At the r2SCAN level, a (112)-oriented surface of Mg2AuGa8 (P4/mmm) shows an E_surf of 0.56 J m⁻².
According to r2SCAN, a (311)-oriented surface of gallium monophosphide (GaP) (remark: may be polar) has an E_surf of 1.14 J m⁻². As measured, GaP (F-43m) has a surface energy of 0.94 J/m² ((110) face, fracture energy, fracture experiments).
According to r2SCAN, the (010) surface of SnGeB6 (Imma) has an E_surf of 1.40 J m⁻².
At the r2SCAN level, the (001) surface of Be2Mn2Al3Ir5Se16 (P2/m) shows an E_surf of 0.69 J m⁻².
According to r2SCAN, a (110)-oriented surface of monoclinic zirconium(IV) molybdate (C2/c) has an E_surf of 0.56 J m⁻².
At the r2SCAN level, a (0001)-oriented surface of Mg3Ti2AlB12 (P6mm) shows an E_surf of 1.96 J m⁻².
According to r2SCAN, a (01-13)-oriented surface of Sc3Ni2AuSnSb2 (P3m1) (no spin) (remark: may be polar) has an E_surf of 1.51 J m⁻².
According to r2SCAN, a (210)-oriented surface of ZnMnS2 (Pna21) has an E_surf of 0.54 J m⁻².
At the r2SCAN level, a (0001)-oriented surface of Li3Zn2Sn4 (P63/mmc) shows an E_surf of 0.58 J m⁻².
According to r2SCAN+rVV10, a (100)-oriented surface of ZrSnS (P4/nmm) has an E_surf of 0.54 J m⁻².
At the PBEsol level, a (0001)-oriented surface of Ta5C4SCl (P3m1) shows an E_surf of 0.05 J m⁻².
At the r2SCAN+rVV10 level, a (21-32)-oriented surface of NbMo2Tc3 (P-3m1) shows an E_surf of 3.23 J m⁻².
At the r2SCAN+rVV10 level, a (01-15)-oriented surface of La3BiO2Se (R3m) (remark: may be polar) shows an E_surf of 0.59 J m⁻².
At the r2SCAN level, a (0001)-oriented surface of Dy2Ir3Al (R-3m) shows an E_surf of 1.97 J m⁻².
At the r2SCAN level, a (110)-oriented surface of chromium(III) tantalate (CrTaO4) (P2/c) shows an E_surf of 1.63 J m⁻².
According to r2SCAN, a (11-21)-oriented surface of Ti5Si3C (P63/mcm) has an E_surf of 2.41 J m⁻².
At the r2SCAN level, a (331)-oriented surface of RhPdAl2 (Fm-3m) shows an E_surf of 1.58 J m⁻².
According to r2SCAN, the (10-11) surface of HfZr (P-6m2) has an E_surf of 1.85 J m⁻².
At the r2SCAN+U level, a (310)-oriented surface of tripotassium orthovanadate (K3VO4) (Pnma) shows an E_surf of 0.41 J m⁻².
At the r2SCAN+rVV10 level, a (10-13)-oriented surface of AcZnIn (P63mc) shows an E_surf of 1.10 J m⁻².
At the r2SCAN level, a (001)-oriented surface of Cu2ZnGeTeS3 (Cm) (remark: may be polar) shows an E_surf of 0.86 J m⁻².
According to r2SCAN, a (113)-oriented surface of GdAlNb2O6 (C2/m) has an E_surf of 1.70 J m⁻².
According to r2SCAN, a (001)-oriented surface of MgHgZnP2 (I41/acd) has an E_surf of 0.52 J m⁻².
According to r2SCAN, a (100)-oriented surface of antifluorite dirhodium phosphide has an E_surf of 2.00 J m⁻².
According to r2SCAN, a (11-1)-oriented surface of In2Ga2AsP3 (C2) has an E_surf of 0.75 J m⁻².
At the r2SCAN level, the (310) surface of Bi2CdSe4 (Fd-3m) shows an E_surf of 0.32 J m⁻².
At the r2SCAN level, a (112)-oriented surface of KTlRe2O8 (I-4) shows an E_surf of 0.18 J m⁻².
At the r2SCAN level, a (001)-oriented surface of Cs4RbSiBiAs2 (P21/m) shows an E_surf of 0.17 J m⁻².
According to r2SCAN, the (101) surface of weberite-type La3TaO7 (Cmcm) (remark: may be polar) has an E_surf of 1.14 J m⁻².
According to r2SCAN+rVV10, a (061)-oriented surface of Tl2SnTeS2 (Cmcm) has an E_surf of 0.27 J m⁻².
At the r2SCAN level, a (01-12)-oriented surface of Fe3Co2Ir3 (R-3m) shows an E_surf of 2.60 J m⁻².
At the r2SCAN+rVV10 level, a (111)-oriented surface of Bi2Br5Cl (Pm) shows an E_surf of 0.15 J m⁻².